{"formula": "Ag3In2", "sg": "P-3m1", "xc": "r²SCAN", "shortest Ag–In bond length [Å]": 2.80, "nearest-neighbour spacing d(Ag–Ag) [Å]": 2.82}
{"formula": "K3TlFe2Cl9", "sg": "Cm", "xc": "r2SCAN+U+rVV10", "shortest Fe–Cl bond length [Å]": 2.34, "shortest Tl–Cl bond length [Å]": 2.93, "shortest K–Cl bond length [Å]": 2.99}
{"formula": "BaRhAsF", "sg": "P4/nmm", "xc": "r²SCAN", "unscreened Drude plasma frequency ħω_p [eV]": 3.16, "smallest eigenvalue of the unscreened plasma frequency tensor [eV]": 0.12, "percentage of solar radiation absorbed by an opaque slab [%]": 64, "visible light transmittance of a 10 nm film [%]": 43, "mean interband ε″ (800–2500 nm)": 4.8}
{"formula": "La2MgCBi", "sg": "P4/mmm", "xc": "r2SCAN+rVV10", "remark": "metallic, and in good metals electrons carry most of the heat", "Pugh's ratio B/G": 1.55, "longitudinal elastic wave velocity (vl) [km s⁻¹]": 4.36, "shear wave velocity [km s⁻¹]": 2.57, "average sound velocity [km s⁻¹]": 2.84, "Debye temperature θD [K]": 289, "minimum lattice thermal conductivity [W/m·K]": 0.61}
{"formula": "Rh6Zn5Ga", "sg": "Cmmm", "xc": "r²SCAN", "L*": 75, "CIE a*": -2, "b* coordinate in CIELAB colour space": -3, "CIE 1976 a,b chroma": 3}
{"formula": "La2Mg3Ag4", "sg": "Cmce", "xc": "r²SCAN", "average volume per atom [A^3/atom]": 23.4}
{"formula": "Na6O(PO4)I", "sg": "F-43m", "xc": "r²SCAN", "average Na Bader charge [e]": 0.86, "average P Bader charge [e]": 3.84, "average O Bader charge [e]": -1.63, "average I Bader charge [e]": -0.86}
{"formula": "Sc2Zn15Al2", "sg": "R-3m", "xc": "r²SCAN", "free-carrier plasma frequency [eV]": 4.08, "square root of the mean-square Fermi velocity [×10⁵ m/s]": 6.85, "ρλ [×10⁻¹⁶ Ω m²]": 21.4, "lowest Drude plasma frequency [eV]": 3.84, "max. plasma freq. [eV]": 4.52, "product of resistivity and electron mean free path along the most favourable axis [×10⁻¹⁶ Ω m²]": 18.4}
{"formula": "C6H16N6O10Zn", "sg": "C2/c", "xc": "r2SCAN+rVV10", "Zn-site Vzz [×10²¹ V/m²]": 3.32, "EFG asymmetry parameter η at the Zn site": 0.89, "Zn quadrupolar coupling magnitude [MHz]": 9.79, "maximum zinc nuclear quadrupole resonance (NQR) frequency [MHz]": 2.63}
{"formula": "Zn2Ga12Al5", "sg": "C2/m", "xc": "r²SCAN", "shortest Zn–Ga bond length [Å]": 2.65, "nearest-neighbour spacing d(Al–Al) [Å]": 2.68, "shortest Ga–Al bond length [Å]": 2.71}
{"formula": "WNi6Sb", "sg": "Pmm2", "xc": "r²SCAN", "5d-projected electron count per W site in the occupied bands": 5.0, "W 5d-band center vs. EF (occupied states) [eV]": -3.38, "3d-projected electron count per Ni site in the occupied bands": 8.9, "Ni 3d-band center vs. EF (occupied states) [eV]": -2.18, "5s-projected electron count per Sb site in the occupied bands": 1.5, "Sb 5s-band center vs. EF (occupied states) [eV]": -11.37}
{"formula": "RbCuH2F8", "sg": "C2/m", "xc": "r²SCAN", "shortest H–F bond length [Å]": 0.95, "shortest Cu–F bond length [Å]": 1.76, "shortest Rb–F bond length [Å]": 2.90}
{"formula": "Pd5Bi", "sg": "C2/m", "xc": "r²SCAN", "nearest-neighbour spacing d(Pd–Pd) [Å]": 2.81, "shortest Pd–Bi bond length [Å]": 2.84}
{"formula": "Zr2Co15Ni2", "sg": "R-3m", "xc": "r²SCAN", "Zr-site Vzz [×10²¹ V/m²]": 4.46, "EFG asymmetry parameter η at the Zr site": 0.00, "Zr quadrupolar coupling magnitude [MHz]": 19.0, "maximum zirconium nuclear quadrupole resonance (NQR) frequency [MHz]": 5.69, "Ni-site Vzz [×10²¹ V/m²]": 0.99, "EFG asymmetry parameter η at the Ni site": 0.00}
{"formula": "Rh", "sg": "P63/mmc", "xc": "r²SCAN", "bulk elastic modulus [GPa]": 283, "observed": "Rh (fcc, Fm-3m): bulk modulus 282 GPa"}
{"formula": "ZrGa2", "sg": "Cmmm", "xc": "r²SCAN", "average Zr Bader charge [e]": 1.24, "average Ga Bader charge [e]": -0.62}
{"formula": "Am2MoN4", "sg": "Fddd", "xc": "r²SCAN", "N quadrupolar coupling magnitude [MHz]": 0.901, "maximum nitrogen nuclear quadrupole resonance (NQR) frequency [MHz]": 0.787}
{"formula": "K2Na3TlBr6", "sg": "C2/m", "xc": "r2SCAN+rVV10", "3p-projected electron count per K site in the occupied bands": 6.0, "centroid of the occupied K 3p PDOS (E_VBM = 0) [eV]": -12.41, "6s-projected electron count per Tl site in the occupied bands": 1.9, "centroid of the occupied Tl 6s PDOS (E_VBM = 0) [eV]": -3.47, "6p-projected electron count per Tl site in the occupied bands": 0.9, "4p-projected electron count per Br site in the occupied bands": 5.7}
{"formula": "Cu2Sc2O5", "sg": "Pna21", "xc": "r²SCAN", "elastic stiffness constant C11 [GPa]": 276, "elastic stiffness constant C12 [GPa]": 85.4, "elastic stiffness constant C13 [GPa]": 124, "elastic stiffness constant C22 [GPa]": 241, "elastic stiffness constant C23 [GPa]": 97.4, "elastic stiffness constant C33 [GPa]": 283}
{"formula": "RaPb3F8", "sg": "I4/mmm", "xc": "r²SCAN", "energy separation ΔE to the next valence band [eV]": 0.00}
{"formula": "Rb2LiPS4", "sg": "Fddd", "xc": "r²SCAN", "r2SCAN gap without SOC [eV]": 3.10}
{"formula": "CaNb2Rh3", "sg": "P4/mmm", "xc": "r²SCAN", "shortest Nb–Rh bond length [Å]": 2.64, "nearest-neighbour spacing d(Ca–Ca) [Å]": 3.14}
{"formula": "Sr2NiRhO6", "sg": "P21/c", "xc": "r2SCAN+U", "formation enthalpy [eV atom⁻¹]": -1.91}
{"formula": "Cs2Am(AsO4)2", "sg": "I41/amd", "xc": "r²SCAN", "shortest As–O bond length [Å]": 1.69, "shortest Am–O bond length [Å]": 2.31, "shortest Cs–O bond length [Å]": 2.98}
{"formula": "LiInGa2F8", "sg": "P-3", "xc": "r2SCAN shifted to the HSE06 gap", "direct absorption onset at α = 1 μm⁻¹ [eV]": 5.33, "computed absorption edge offset above Eg [eV]": 0.56, "direct absorption onset at α = 10 μm⁻¹ [eV]": 5.36, "direct contribution to the absorption coefficient at 589 nm [per μm]": 0.00, "η_max of an ideal 0.5 μm thick solar cell (direct transitions only) [%]": 0.0}
{"formula": "ScFePt2", "sg": "P4/mmm", "xc": "r²SCAN", "average volume per atom [A^3/atom]": 15.4}
{"formula": "Ru2ZrGe", "sg": "Fm-3m", "xc": "HSE06", "computed direct gap Eg^dir [eV]": 0.70, "computed band gap including spin-orbit coupling [eV]": 0.61, "computed smallest same-k valence-to-conduction gap with SOC [eV]": 0.66}
{"formula": "Y2AgGe2", "sg": "P4/mbm", "xc": "r²SCAN", "real relative permittivity (n² − k²) at 633 nm": 7.6, "optical dielectric constant (imaginary part, 633 nm)": 13}
{"formula": "Rb2NiFeS4", "sg": "Fddd", "xc": "r2SCAN+rVV10", "total magnetic moment per atom [μ_B/atom]": 0.25}
{"formula": "Ba3Pd2Bi3", "sg": "Cmcm", "xc": "r2SCAN+rVV10", "free-carrier plasma frequency [eV]": 2.29, "square root of the mean-square Fermi velocity [×10⁵ m/s]": 4.30, "ρλ [×10⁻¹⁶ Ω m²]": 42.2, "lowest Drude plasma frequency [eV]": 1.95, "max. plasma freq. [eV]": 2.72, "product of resistivity and electron mean free path along the most favourable axis [×10⁻¹⁶ Ω m²]": 30.5}
{"formula": "Y2Rh3CuGe4", "sg": "P-4m2", "xc": "r²SCAN", "Y-site Vzz [×10²¹ V/m²]": 3.34, "EFG asymmetry parameter η at the Y site": 0.41, "Cu-site Vzz [×10²¹ V/m²]": 2.11, "EFG asymmetry parameter η at the Cu site": 0.00, "Cu quadrupolar coupling magnitude [MHz]": 11.2, "maximum copper nuclear quadrupole resonance (NQR) frequency [MHz]": 5.61}
{"formula": "Sc6Ru5In", "sg": "Immm", "xc": "r²SCAN", "shear elastic modulus [GPa]": 61.6, "Young's modulus [GPa]": 161, "Poisson ratio": 0.30, "D_calc [g/cc]": 7.20, "bulk modulus −V(∂P/∂V) [GPa]": 137, "universal elastic anisotropy (AU)": 0.08}